Simulation summary

barium zinc selenide BaZnSe<sub>2</sub> [#62]; PET-MAD-S 1.6 (machine-learned potential); frequency of the lowest Γ-point optical mode (negative values denote imaginary frequencies): 34.96 1/cm
titanium nickel silicide Ti<sub>3</sub>Ni<sub>2</sub>Si<sub>4</sub> [#12]; GGA-PBEsol; frequency of the lowest Γ-point optical mode (negative values denote imaginary frequencies): 109.5 1/cm
yttrium scandium arsenide Y<sub>4</sub>ScAs<sub>5</sub> [#87]; PET-OMat-S (machine-learned potential); frequency of the lowest Γ-point optical mode (negative values denote imaginary frequencies): 97.74 1/cm
Pd<sub>6</sub>AuIn<sub>5</sub> intermetallic [#71]; PET-MAD-S 1.6 (machine-learned potential); frequency of the lowest Γ-point optical mode (negative values denote imaginary frequencies): 34.68 1/cm
Mo<sub>2</sub>Rh<sub>2</sub>Pt<sub>5</sub> intermetallic [#12]; GGA-PBEsol; frequency of the lowest Γ-point optical mode (negative values denote imaginary frequencies): 95.81 1/cm
CaZnGa<sub>3</sub> intermetallic [#107]; PET-MAD-S 1.6 (machine-learned potential); frequency of the lowest Γ-point optical mode (negative values denote imaginary frequencies): 66.82 1/cm
RbK2I3 [Immm]; PET-OMat-S (machine-learned potential); frequency of the lowest Γ-point optical mode (negative values denote imaginary frequencies): 37.89 1/cm
Au2Cu3InSn6 [R-3]; PET-OMat-S (machine-learned potential); frequency of the lowest Γ-point optical mode (negative values denote imaginary frequencies): 24.19 1/cm
YAlC [Cmcm]; PET-OMAD-S (machine-learned potential); frequency of the lowest Γ-point optical mode (negative values denote imaginary frequencies): 156.5 1/cm
yttrium indium iodide YInI<sub>6</sub> [#5]; rVV10; frequency of the lowest Γ-point optical mode (negative values denote imaginary frequencies): 35.64 1/cm
cesium sodium manganese hydride Cs<sub>2</sub>NaMnH<sub>6</sub> [#164]; MACE-MPA-0 (machine-learned potential); frequency of the lowest Γ-point optical mode (negative values denote imaginary frequencies): 45.44 1/cm
Pb2FeTaO6 [I4/m]; PET-OMat-S (machine-learned potential) (remark: not the ground state); frequency of the lowest Γ-point optical mode (negative values denote imaginary frequencies): -33.90 1/cm
LaRu intermetallic [#194]; PET-MAD-S 1.6 (machine-learned potential); frequency of the lowest Γ-point optical mode (negative values denote imaginary frequencies): -29.64 1/cm
TiCo2P2 [P-3m1]; GGA-PBEsol; frequency of the lowest Γ-point optical mode (negative values denote imaginary frequencies): 181.1 1/cm
CoPt<sub>2</sub>Cu intermetallic [#160]; PET-OMat-S (machine-learned potential); frequency of the lowest Γ-point optical mode (negative values denote imaginary frequencies): 52.34 1/cm
Mo<sub>2</sub>RhNi intermetallic [#139]; MACE-MPA-0 (machine-learned potential); frequency of the lowest Γ-point optical mode (negative values denote imaginary frequencies): 110.0 1/cm
AuInBi intermetallic [#156]; MACE-MPA-0 (machine-learned potential); frequency of the lowest Γ-point optical mode (negative values denote imaginary frequencies): 23.60 1/cm
lanthanum palladium telluride LaPd<sub>6</sub>Te<sub>2</sub> [#107]; PET-MAD-S 1.6 (machine-learned potential); frequency of the lowest Γ-point optical mode (negative values denote imaginary frequencies): 38.57 1/cm
WCr3Al2C2 [P3m1]; r²SCAN; frequency of the lowest Γ-point optical mode (negative values denote imaginary frequencies): 84.48 1/cm
SrPdAuSn<sub>2</sub> intermetallic [#129]; PET-MAD-S 1.6 (machine-learned potential); frequency of the lowest Γ-point optical mode (negative values denote imaginary frequencies): -30.78 1/cm
Zr<sub>2</sub>PtNi<sub>2</sub> intermetallic [#127]; GGA-PBEsol; frequency of the lowest Γ-point optical mode (negative values denote imaginary frequencies): 78.33 1/cm
Ir3CuAl4 [P4/mmm]; MACE-MPA-0 (machine-learned potential); frequency of the lowest Γ-point optical mode (negative values denote imaginary frequencies): 66.28 1/cm
Sb<sub>2</sub>S<sub>2</sub>Te [#160]; PBEsol+D3(BJ)-ATM; frequency of the lowest Γ-point optical mode (negative values denote imaginary frequencies): 51.84 1/cm
Y5SiSe5 [C2/m]; GGA-PBEsol; frequency of the lowest Γ-point optical mode (negative values denote imaginary frequencies): 63.33 1/cm
WReSe4 [Pmmn]; rVV10; frequency of the lowest Γ-point optical mode (negative values denote imaginary frequencies): 19.45 1/cm
CaY<sub>8</sub> intermetallic [#139]; PET-MAD-S 1.6 (machine-learned potential); frequency of the lowest Γ-point optical mode (negative values denote imaginary frequencies): 93.24 1/cm
strontium ruthenium oxide SrRu<sub>2</sub>O<sub>6</sub> [#193]; MACE-MPA-0 (machine-learned potential); frequency of the lowest Γ-point optical mode (negative values denote imaginary frequencies): 43.76 1/cm
titanium cobalt germanide TiCoGe [#186]; GGA-PBEsol; frequency of the lowest Γ-point optical mode (negative values denote imaginary frequencies): 133.4 1/cm
calcium bismuth antimonide Ca<sub>3</sub>Bi<sub>2</sub>Sb [#193]; MACE-MPA-0 (machine-learned potential); frequency of the lowest Γ-point optical mode (negative values denote imaginary frequencies): 16.11 1/cm
ScZr<sub>5</sub>Rh<sub>6</sub> intermetallic [#65]; MACE-MPA-0 (machine-learned potential); frequency of the lowest Γ-point optical mode (negative values denote imaginary frequencies): 61.70 1/cm
W3MoCr2 [P4/mmm]; PET-OMat-S (machine-learned potential); frequency of the lowest Γ-point optical mode (negative values denote imaginary frequencies): 88.82 1/cm
MnRu5Ga4 [P4/mmm]; PET-OMat-S (machine-learned potential); frequency of the lowest Γ-point optical mode (negative values denote imaginary frequencies): 65.53 1/cm